Computed values

Task: estimate the DFT-r2SCAN result for SrNi2Al5 (Immm).
Answer: colour CIELAB (L*) 76, colour CIELAB (a*) -2, colour CIELAB (b*) 0.00 and colour CIELAB (C*) 2

Q: What does DFT-r2SCAN give for MgAg4Ga2 (I4/mmm, tetragonal)?
A: The colour CIELAB (L*) is 92, the colour CIELAB (a*) is -1, the colour CIELAB (b*) is 0.00 and the colour CIELAB (C*) is 2.

Q: What does DFT-r2SCAN give for Zr3Ir (Cmcm, orthorhombic)?
A: The colour CIELAB (L*) is 80, the colour CIELAB (a*) is 0.00, the colour CIELAB (b*) is 2 and the colour CIELAB (C*) is 2.

Task: estimate the DFT-r2SCAN result for Sc3GeSe2 (Immm, orthorhombic).
Answer: colour CIELAB (L*) 68, colour CIELAB (a*) 1, colour CIELAB (b*) 0.00 and colour CIELAB (C*) 1